1. O'3-NiNaO<sub>2</sub>: hybrid DFT (HSE06) energy of formation -1.35 eV per atom